## Bi at the Σ13 (320)[001] symmetric tilt grain boundary in fcc Cu, one solute atom per 0.69 nm²
RPBE results
remark: the same calculation in r2SCAN missed its lab check
energy change on moving the solute from a substitutional site in bulk Cu to the most stable segregation site: -1.26 eV